{"compound": "InAsTe3", "space_group": "P21/m", "system": "(102) surface", "method": "r2SCAN meta-GGA", "surface energy per unit area [J/m²]": 0.04}
{"compound": "hexagonal La2In", "space_group": "P63/mmc", "system": "(21-30) slab", "method": "DFT (PBEsol)", "surface energy per unit area [J/m²]": 0.87}
{"compound": "zinc-blende GaAs", "space_group": "F-43m", "system": "(1 0 0) slab", "method": "r2SCAN meta-GGA", "surface energy per unit area [J/m²]": 0.97, "experimental value": "GaAs (F-43m): surface energy = 0.73 J/m² (single crystal, (110) face, indentation bend fracture)"}
{"compound": "tetragonal BaLa2O2", "space_group": "I4/mmm", "system": "(1 0 3) slab", "method": "r2SCAN meta-GGA", "surface energy per unit area [J/m²]": 0.45}
{"compound": "orthorhombic Ca2InSbN4", "space_group": "Pmn21", "system": "(0 1 0) slab", "method": "r2SCAN meta-GGA", "surface energy per unit area [J/m²]": 0.95}
{"compound": "tetragonal La2O2Te", "space_group": "I4/mmm", "system": "(1 0 5) slab", "method": "r2SCAN meta-GGA", "surface energy per unit area [J/m²]": 0.76}
{"compound": "orthorhombic Ca2InPN4", "space_group": "Pmn21", "system": "(2 1 0) slab", "method": "r2SCAN meta-GGA", "surface energy per unit area [J/m²]": 0.92}
{"compound": "orthorhombic Mn5As4", "space_group": "Cmc21", "system": "(0 0 1) slab", "method": "r2SCAN meta-GGA", "surface energy per unit area [J/m²]": 0.80}
{"compound": "HgSnAs2", "space_group": "I-42d", "system": "(100) surface", "method": "r²SCAN+rVV10", "remark": "perhaps lowered by a distortion", "surface energy per unit area [J/m²]": 0.57}
{"compound": "orthorhombic YVO3", "system": "(1 2 1) slab", "method": "r2SCAN meta-GGA", "surface energy per unit area [J/m²]": 1.46}
{"compound": "rhombohedral Li2BiCo3O8", "space_group": "R-3m", "system": "(0001) slab, without spin polarization", "method": "r²SCAN+U", "surface energy per unit area [J/m²]": 1.18}
{"compound": "GdRh4B4", "space_group": "P42/nmc", "system": "(103) surface", "method": "r2SCAN meta-GGA", "surface energy per unit area [J/m²]": 1.81}
{"compound": "tetragonal Ag5Zn4Al", "space_group": "P4/mmm", "system": "(1 1 1) slab", "method": "r2SCAN meta-GGA", "surface energy per unit area [J/m²]": 0.97}
{"compound": "trigonal Y2AsBr2", "space_group": "P-3m1", "system": "(0001) slab", "method": "r2SCAN meta-GGA", "surface energy per unit area [J/m²]": 0.02}
{"compound": "tetragonal W5Ge3", "space_group": "I4/mcm", "system": "(1 1 2) slab", "method": "r2SCAN meta-GGA", "surface energy per unit area [J/m²]": 1.30}
{"compound": "orthorhombic InAl2N3", "space_group": "Cmc21", "system": "(1 0 0) slab", "method": "r²SCAN+rVV10", "surface energy per unit area [J/m²]": 2.23}